Formula & Space group & System & Functional & Shortest S-Si distance [Å] & Shortest S-Ta distance [Å] & Distance of S from the nearest ideal Ta site (a vacated one) [Å] \\
\hline
Si$_{2}$Ta & No. 180 & bound S–vacancy pair, with the vacancy on the Ta site,, S coordination: 5 Si + 1 Ta & r2SCAN & 2.18 & 2.61 & 0.93 \\